## zirconium orthosilicate in No. 141, substitutional P impurity at the Si site (P_Si), charge -1, atom: O with 1 P at 1.56 Å and 2 Zr at 2.22 to 2.26 Å, 1.6 Å from the defect
r2SCAN ΔSCF results
remark: such values missed their lab check
core-level O 1s binding-energy shift (relative to the perfect crystal): 0.27 eV
initial-state part of the O 1s shift (relative to the perfect crystal): 0.38 eV
final-state (screening) part of the O 1s shift (relative to the perfect crystal): -0.11 eV

## an O vacancy with added H near the interface of amorphous Al2O3 on amorphous SiO2, 2.1 Å into the amorphous Al2O3 from interface 1
TASK results
remark: one site in one model; shallow levels aren't counted; the passivant doesn't stay bonded at the defect; the defect moves or rebonds away from this site; includes a wider rearrangement of the stack; its depth differs with its charge
stable charge with the Fermi level at the VBM of amorphous Al2O3: 3 e
stable charge with the Fermi level at the CBM of amorphous Al2O3: -1 e